Simulation summary

Crystal; System; Functional; Remark; Mixing energy relative to isostructural BN and AlN sheets [meV/atom]
Al₃BN₄; 2D slab; GGA-PBEsol; doubtful: the cell and its end members may not have kept one structure; 191.4